DFT results

Ga3AlAs3Sb in Amm2 was studied in AK13, where its effective mass of electrons equals 0.14 m0.

Within PBEsol, YCu2Ge2 in I4/mmm is found to have a phonon resistivity ρ_ph perpendicular to c at T = 300 K of 12.83 μΩ-cm, a c-axis resistivity due to electron-phonon scattering at 300 K of 12.79 μΩ-cm, an electron-phonon mass enhancement parameter λ of 0.262 and a mean free path of electrons at 300 K of 14.08 nm.

Within r²SCAN, Re3Ga in Fm-3m (keeping the Mn3Ga lattice) (remark: doubtful) is found to have a lowest zone-center optical phonon frequency (negative if imaginary) of 60.79 1/cm.

Within BEEF-vdW, InB3As4 in P-4m2 is found to have a V/N of 17.3 Å³/atom.

Within TPSSh, YHf2NbO8 in I-4 (keeping the ScHf2NbO8 lattice) is found to have a calculated bandgap of 4.54 eV.

Within LDA, RbAg2F3 in Immm (remark: without LO-TO splitting) is found to have a highest phonon wavenumber at q = 0 (without LO–TO splitting) of 333 1/cm.

YCu4Ag in F-43m was studied in PBEsol, where its V/N equals 14.5 Å³/atom.

Within PET-OMat-S (machine-learned potential), chalcopyrite GaAlAs2 in I-42d is found to have an enthalpy of formation of -0.40 eV/atom.

RbHS in R3m was studied in HSEsol, where its calculated bandgap equals 4.06 eV.

titanite-type CaGe2O5 in C2/c (ε_biax = -1% in the (001) plane) was studied in PBEsol (remark: without LO-TO splitting), where its highest phonon wavenumber at q = 0 (without LO–TO splitting) equals 850 1/cm.

Within HSE06, HfMoN in P4/nmm (remark: without LO-TO splitting) is found to have a highest phonon wavenumber at q = 0 (without LO–TO splitting) of 600 1/cm.

BaCuSn in P-6m2 (keeping the BaAuSn lattice) was studied in OFR2, where its N(E) within ~0.2 eV of E_F equals 0.707 states/eV per atom and its average Fermi velocity equals 3.945 10⁵ m/s.

Within PET-OMAD-S (machine-learned potential), TaSi5C6 in P3m1 is found to have an enthalpy of formation of -0.14 eV/atom.

Within PBEsol, BaV2PdO8 in P-3 is found to have a static dielectric constant κ of 12.7.

Within PBEsol, BeCd2ZnTe4 in I-4 is found to have an effective mass of electrons of 0.10 m0.

Within N12, Ag2Zn3Al in R-3m is found to have a V/N of 15.6 Å³/atom.